{"formula": "Ba2TmCu3O7", "sg": "Pmmm, #47", "xc": "r²SCAN", "incompressibility [GPa]": 127}
{"formula": "InSnSb", "sg": "P3m1, #156", "xc": "r2SCAN+rVV10", "incompressibility [GPa]": 42}